First-principles data

Q: What does the study of adsorption in HSE06 (starting from r2SCAN's structures) give for the (100) surface of Pb2O3 (space group P21/c) (slab: large)?
A: The OH adsorption energy (HSE06) is 1.85 eV.

Q: What does r2SCAN give for BaOs6Sb2Sc8Sr (space group P4mm)?
A: The theoretical density is 8.39 g/cm³, the energy relative to competing phases is -2 meV atom⁻¹, the E_coh is 5.64 eV atom⁻¹ and the total DOS at the Fermi energy is 0.53 per eV per atom.

Q: What does r2SCAN give for PrMgPt (space group P-62m)?
A: The theoretical density is 8.68 g/cm³, the energy relative to competing phases is -45 meV atom⁻¹ and the total DOS at the Fermi energy is 0.79 per eV per atom.

Q: What does r2SCAN+rVV10 give for F2Mg (space group P-3m1)?
A: The formation energy from the elements is -3.73 eV atom⁻¹.
As measured, F2Mg (sellaite, P42/mnm) has a formation enthalpy of -1102 kJ/mol (298 K).

Task: estimate the r2SCAN result for CaHf2N2 (space group C2/m).
Answer: magnetization M 0.00 μB/atom

Task: estimate the r2SCAN+rVV10 result for chalcopyrite CuInSe2.
Answer: degree of elongation of the equilibrium particle shape 1.18, flatness of the minimum-surface-energy crystal shape 1, surface area fraction of the dominant form on the equilibrium crystal shape 42 %, mean surface energy of the equilibrium morphology 0.57 J/m^2, formation energy of a 5-nanometer particle -0.425 eV atom⁻¹ and ECS sphericity 0.93

Task: estimate the r2SCAN result for Na7O3(OH) (space group R3m).
Answer: shear elastic modulus 23 GPa and Young's modulus E 58 GPa

Task: estimate the r2SCAN result for C4Hg5Mo4Nb2Pd (space group P-3m1).
Answer: formation energy from the elements -0.13 eV atom⁻¹

Task: estimate the r2SCAN result for LaP2Pt6Sr (space group P2/m).
Answer: bulk modulus B_0 151 GPa

Q: What does r2SCAN give for GaHf4N2Pb2 (space group P-6m2)?
A: The magnetization M is 0.00 μB/atom.

Q: What does HSE06 give for AlCuS6Zn4 (space group C222)?
A: The atomic volume is 19.5 Å³ per atom.

Task: estimate the r2SCAN result for O5SbTa (space group Cc).
Answer: shear elastic modulus 87 GPa and Young's modulus E 216 GPa